{"formula": "hexagonal C3H3InO6", "sg": "P6_3, #173", "case": "O-site Cl, Wyckoff 6c, x = 0.02, y = 0.58, z = 0.76", "xc": "DD-RSH-CAM", "remark": "further charges may be stable", "E(-1/+1) - E_VBM [eV]": 5.90, "E_CBM - E(-1/+1) [eV]": 4.04}
{"formula": "monoclinic Cu2CdGeTe2Se2", "sg": "C2, #5", "case": "Te-site F", "xc": "r2SCAN+rVV10 with HSE06 band edges", "remark": "further charges may be stable", "E(-1/+1) - E_VBM [eV]": 0.47, "E_CBM - E(-1/+1) [eV]": 0.31}
{"formula": "Ca2V2O7", "sg": "C2/m", "case": "Ca on V's site", "xc": "HSE06", "E(+2/+3) - E_VBM [eV]": 0.86, "E_CBM - E(+2/+3) [eV]": 3.92, "E(+1/+2) - E_VBM [eV]": 1.41, "E_CBM - E(+1/+2) [eV]": 3.36, "E(-3/-2) - E_VBM [eV]": 3.06, "E_CBM - E(-3/-2) [eV]": 1.72}
{"formula": "Sc2S3", "sg": "C2/m", "case": "Zr on Sc's site, site 4g at 0 0.33 0", "xc": "r2SCAN with HSE06 band edges", "E(0/+1) - E_VBM [eV]": 1.90, "donor ionization energy (0/+1) [eV]": 0.01}